Calculated properties

crystal, symmetry, method, result
monoclinic CdCs2I4, P21/m, r2SCAN+rVV10, energy of formation -1.4 eV per atom
C9H11O3N, P1, r2SCAN+rVV10, nearest neighbours (H–O) 0.99 Å; nearest neighbours (H–N) 1.02 Å; nearest neighbours (C–H) 1.08 Å; nearest neighbours (C–O) 1.24 Å; nearest neighbours (C–C) 1.39 Å
Nb5Cr4Ru, P4/mmm, r²SCAN, mean Bader charge (Nb) 0.51 e; mean Bader charge (Cr) -0.33 e; mean Bader charge (Ru) -1.21 e
C14H14CdN2O5, P-1, r2SCAN+rVV10 shifted to the HSE06 gap, onset of direct absorption at 1 per μm 4.68 eV; calculated onset above band gap 0.19 eV; onset of direct absorption at 10 per μm 4.89 eV; direct absorption at 589 nm 0.00 per μm; efficiency of an ideal solar cell 0.5 μm thick by direct absorption 0.0 %
GdCs3F6, I4/m, r2SCAN shifted to the HSE06 gap, onset of direct absorption at 1 per μm 8.66 eV; calculated onset above band gap 0.91 eV; onset of direct absorption at 10 per μm 9.14 eV; direct absorption at 589 nm 0.00 per μm; efficiency of an ideal solar cell 0.5 μm thick by direct absorption 0.0 %
C11H10AuCl4N, P-1, r2SCAN+rVV10, energy above hull 164 meV/atom; cohesive energy 4.69 eV/atom; density 2.52 g/cm³; formation energy with spin-orbit coupling -0.174 eV/atom
NaCa3MgFeSi4O14, P1, r2SCAN+U, Curie Weiss temperature -1.1 K
AuSi, Cmcm, r²SCAN, mean Bader basin volume (Au) 27.8 Å³; mean Bader basin volume (Si) 14.8 Å³
Sn2ZnLu, P4/nmm, r²SCAN, shear modulus 30.9 GPa; Young's modulus 80.9 GPa; Poisson ratio 0.31; density 8.91 g/cm³; hydrostatic bulk modulus 69.3 GPa; universal anisotropy index 0.42
Hf4RuIr3, I4/mmm, r²SCAN, energy of formation -0.9 eV per atom
BaCuC2O6, P-1, r2SCAN+U, volume 13 Å³ per atom
Ga2Ag4La, Cmmm, r²SCAN, permittivity at 633 nm (ε1) -7.1; permittivity at 633 nm (ε2) 16
UPtGa, P-62m, r²SCAN, "electrons per atom (filled shells, Ga 4s) 1.1; band centre from the Fermi level (filled shells, Ga 4s) -6.65 eV; electrons per atom (filled shells, Ga 4p) 2.0; band centre from the Fermi level (filled shells, Ga 4p) -3.08 eV"
Pd8Zn3P2, Cmmm, r²SCAN, field gradient Vzz (P) 1.12 ×10²¹ V/m²; field gradient's asymmetry (P) 0.42
Al2MgSr6, Immm, r²SCAN, log moment slope with log volume -0.38; hydrostatic bulk modulus 19.3 GPa
InTlCs2Cl6, Fm-3m, r2SCAN+rVV10 shifted to the HSE06 gap, refractive index at long wavelengths 1.81; electronic permittivity 3.29; refractive index at 589 nm 1.87; Abbe number 19; onset of direct absorption at 1 per μm 3.96 eV; calculated onset above band gap 0.72 eV